DFT results

- pristine TiN(100), tricarbonyl(cycloheptatriene)molybdenum adsorbed on a full inhibitor layer of butanethiol (bound by BuSH → C4H9S* + ½ H2; 5.6 per nm²), slab cell with a surface area of 1.78 nm²: optB88-vdW//r2SCAN+rVV10 (remark: not checked against measurements; its electronic state is in doubt; the reference layer relaxed to a lower form) adsorption energy for molecular (undissociated) adsorption, negative if favorable -0.59 eV
- m-HfO₂, B_Hf center, lowest-energy configuration for each charge state: HSE06 hybrid DFT (remark: the supercell may bias an open shell's anisotropy; not checked against measurements) algebraically smallest eigenvalue of P_ij, the elastic dipole tensor, in the 0 charge state (positive if the crystal expands) -1.3 eV, P_2 (q = 0), elastic dipole tensor eigenvalue with P_1 ≤ P_2 ≤ P_3 (positive for expansion) 3.1 eV, largest eigenvalue of the defect force-dipole tensor at charge 0 (positive when the defect expands the lattice) 4.5 eV
- hydroxylated (1̄11) surface of monoclinic ZrO₂, with 4.5 bridging OH groups per nm², reaction HfCp(OMe)3 → Hf(C5H5)(OMe)2* + OMe* (with one of the surface's OH pulled off it and onto the Hf; HfCp(OMe)3 = (cyclopentadienyl)trimethoxohafnium), surface cell area 1.33 nm², p = 10 Pa: transition-state theory on ωB97M-V//r2SCAN+rVV10 (remark: r2SCAN+rVV10 missed its lab check on sticking probabilities; includes a rearrangement of the surface; with estimated vibrations) log10 of the rate constant from the adsorbed state in s⁻¹ at 250 °C 3.5
- bare C54-TiSi2(001) versus amorphous SiO2 with 4.1 OH per nm², initial uptake of HfCl4 after the inhibitor (dimethylamino)trimethylsilane (100 Pa; a layer with a one-molecule gap in each cell wherever it stays), precursor at 10 Pa: transition-state theory on optB88-vdW//r2SCAN+rVV10 (no better than guessing on published processes) (remark: r2SCAN+rVV10 missed its lab check on sticking probabilities; first steps on ideal surfaces, not a film's selectivity; one patch of a glass that a learned potential made; the slab has a lower form; this approach missed its lab check on selectivity; uptake on SiO2 may be too high; uptake on TiSi2(001) is rough) log10 of the uptake rate on TiSi₂(001) over that on SiO₂ at 150 °C 0.4, log10 of the uptake rate on TiSi₂(001) over that on SiO₂ at 250 °C 1.0
- the aqueous cleavage of the Si-C bond of Si(OH)3-CH3 (a cluster model of a low-k organosilicate) by acid hydrolysis with H3O⁺, 3 further explicit waters, etchant at 1 mol/L, dissociative path: ωB97M-V/SMD//B3LYP-D4 (remark: this method missed its lab check; no saddle was found, so a constrained structure stands in for it; probably too high, as the hydronium must stay beside the bond) TS2 electronic energy referenced to the free reactants (Si-O bond-forming step) 99.2 kJ/mol
- amorphous InGaZnO4, Zn atom (bonded to 5 O; 2.29 Å from the defect) at interstitial H (charge +1; as a hydroxyl; nearest metals Zn at 2.3 Å, Ga at 2.5 Å, Zn at 2.6 Å, Ga at 2.7 Å and Zn at 3.4 Å): LAK on r2SCAN geometries (remark: such values missed their lab check; a learned potential made the glass) C_Q (e²qQ/h) of ⁶⁷Zn 14.3 MHz
- Mo((CH3)3CN)2(N(CH3)2)(NH3) adsorbed on Mo/N-terminated β-Mo2N(001): rev-vdW-DF2 (remark: this method missed its lab check; the program warned about an electronic state; some starts fell apart, so it may be short-lived) formation energy relative to Mo(s), CH₄(g), NH₃(g) and H₂(g) 3.49 eV
- In-Zn-O in the amorphous phase (In:Zn at. ratio 1:1), O atom (bonded to 1 In and 3 Zn at 1.91 to 2.23 Å), quenched, defect-free, sample ID 4: r2SCAN meta-GGA (remark: such values missed their lab check; a learned potential made the glass) electric quadrupole coupling constant C_Q of the O-17 nucleus 2.97 MHz, asymmetry parameter η of the electric field gradient tensor 0.24
- (La_Hf, V_O) defect pair at the 180° domain wall parallel to (010) in the polar orthorhombic Pca2₁ phase of HfO₂, with the tetragonal pattern reversed and the polar layers in register, which is locally Pbca, charge +1, defect at (0, 0, 0) and (0.25, -0.25, 0.25) of the non-polar parent's cell, 3-fold O site, one defect per 53 Å² of wall, wall moving with oxygen staying in its cation tetrahedron: PBEsol on r2SCAN+rVV10 geometries (remark: not checked against measurements) intrinsic domain-wall motion barrier (no defect) for the same wall area 1.937 eV
- the gas-phase ion-pair formation e⁻ + Cr(OH)2 → Cr(OH)⁺ + OH⁻ + e⁻: ωB97M-V//ωB97X-D3(BJ) (remark: not checked against measurements) 0 K thermochemical threshold energy 9.89 eV
- Magnéli phase V₄O₇: RPBE//rev-vdW-DF2 (remark: not checked against measurements; open d shells are described poorly without a U) ΔE_f -2.17 eV/atom [experiment: formation enthalpy -631 kcal/mol, or -2.49 eV/atom (298 K)]
- monoclinic HfZrO₄ (Pc, No. 7), F_O-Hᵢ associate, polar orthorhombic phase, Hf and Zr in alternate (001) planes, charge +1, spin 1/2, on the O site with 1 Hf and 2 Zr at a mean 2.11 Å, about C1 symmetry, nucleus: H with 1 O at 0.97 Å, 1 Zr at 2.44 Å and 1 Hf at 2.47 Å, part of the defect, 4.82 Å from the atom with the most spin: PBEsol on HSE06 geometries (remark: this charge is never the stable one) isotropic ¹H HFCC a_iso 0.15 MHz, ¹H anisotropic hyperfine constant b (A∥ = a + 2b) 0.46 MHz, integrated spin magnetization in the atom's Voronoi volume 0.001 electrons
- pristine RuAl(110), O atom (bonded to C, and to Al and Ru of the surface) of intact adsorbed EtCOOH, coverage 1.00 × 10¹⁴ cm⁻²: r2SCAN+rVV10 interatomic distance between bonded O and C atoms 1.36 Å, adsorbate–substrate bond distance d(O–Al) 1.93 Å, adsorbate–substrate bond distance d(O–Ru) 2.22 Å, height h above the top non-H atom of the adsorbate-free slab 1.6 Å
- zinc-blende SiGe, V_Ge-Fᵢ associate, an ordered alloy, charge -1, spin 1, about Cs symmetry, nucleus: F with 1 Si at 1.63 Å, part of the defect, 2.84 Å from the atom with the most spin: r2SCAN on HSE06 geometries integrated spin magnetization in the atom's Voronoi volume 0.050 electrons
- hydrogenated amorphous carbon (a-C:H, 36 at.% H, C₉₆H₅₄ cell), one H2O molecule, diffusion bottleneck of a single cell, 28-atom C ring, center 1.41 Å from the nearest atom of the guest-free host, shortest contact d(H–C) = 1.91 Å: r2SCAN+rVV10 (remark: the glass is a bond-switching model; for the intact gas, which may also react with the glass) hop distance over the barrier 8.4 Å, max. net displacement of a matrix atom in the diffusion jump 0.1 Å, energy barrier for that single jump from its higher-energy side at coarser settings 1.21 eV, barrier height of that single hop above the lower of its two minima, at coarser numerical settings 1.42 eV
- interstitial F in a heterostructure of monoclinic HfO₂(010) between TiN(001) electrodes, 2.3 angstrom beneath interface no. 1 within the electrode, 9.4×10¹³ per square centimetre: HSE06 hybrid DFT (remark: one site in one model; the defect moves or rebonds away from this site; not checked against measurements) defect formation energy at the electrode Fermi level, referenced to F₂ molecules 1.12 eV